Calculated properties

At the GFN1-xTB (tight binding) level, cubic diamond (C) (-0.5% axial strain in the [110] direction) shows a computed band-gap energy of 5.95 eV. Experiment gives unstrained C (diamond, Fd-3m) a band gap of 5.5 eV (bulk). According to HSE06 hybrid DFT, CaLu3 (space group #187) (remark: doubtful: it includes the strain energy of another functional's geometry) has a formation energy per atom of 0.07 eV atom⁻¹. At the HSE06+D3 level, CdI2-type SiS2 (+1% axial strain in the [11-20] direction) shows a computed band-gap energy of 2.16 eV. According to r2SCAN meta-GGA, Al2Ga3N3O3 (space group #25) has a computed band-gap energy of 2.81 eV. At the optB88-vdW level, Sc3NiAu2 (space group #123) shows a cell volume per atom of 18.3 Å3/atom. According to MS-B86bl, MgHf2C (space group #160) has a cell volume per atom of 18.2 Å3/atom. At the r2SCAN meta-GGA level, Ga2Al3N5 (space group #139) (at a pressure of 8 GPa) (remark: doubtful: the result may have an error that comes from the set-up or the analysis) shows a wavenumber of the lowest-lying optical phonon at the Brillouin zone centre (negative if imaginary) of 152.0 1/cm. According to WC, ScZrTi2P2 (space group #107) has a density of states N(E) averaged over approximately EF ± 0.2 eV of 0.721 states/eV per atom. According to DFT (PBEsol), In3YSb2Se6 (space group #8) (remark: without LO-TO splitting) has a maximum zone-center phonon frequency (no LO-TO splitting) of 184 1/cm. At the SCAN level, Sn2As2Te5 (space group #164) shows a computed band-gap energy of 0.15 eV. According to DFT (PBEsol), CuAg2C3N3SeS2 (space group Cm) has a cell volume per atom of 20.7 Å3/atom. According to rVV10, BrCl (space group #63) (+0.5% (100) biaxial strain) (remark: doubtful: it relaxed to a cell whose proportions differ from the given one's by over 8%) has a computed Eg (direct) of 1.567 eV. At the DFT-LDA level, Ga2Al2AsSb3 (space group #156) (+1% (11-20) biaxial strain) shows a cell volume per atom of 27.1 Å3/atom. At the DFT (PBEsol) level, Pb2SnMgSe4 (space group #6) (remark: without LO-TO splitting) shows a maximum zone-center phonon frequency (no LO-TO splitting) of 286 1/cm. At the optB86b-vdW level, RuPdAs (space group #216) shows a cell volume per atom of 15.9 Å3/atom. According to r2SCAN meta-GGA, RbInO2 (space group #166) has a formation energy per atom of -1.74 eV atom⁻¹.